Calculated properties

- YPt₂B₂C (space group I4/mmm): DFT-PBE ΔE_f -0.6 eV/atom
- K₂TeCl₆ (space group P2₁/c): r2SCAN+rVV10 ΔE_f -1.5 eV/atom